| crystal | case | theory | remark | shortest bond length C-C [Å] | longest bond length C-C [Å] | bond length C-Cl (to the adsorbate) [Å] |
|---|---|---|---|---|---|---|
| bare (100) face of diamond, reconstructed 2×1 with symmetric dimers | surface C atom (bonded to 3 C, and to Cl of the adsorbate; 0.1 Å above the adsorbate-free surface's top heavy atom) beside reacted SiCl4 (split into Cl3Si (on C) and Cl (on C)), 0.99 nm⁻² coverage | r²SCAN+rVV10 | other products may be lower | 1.52 | 1.66 | 1.78 |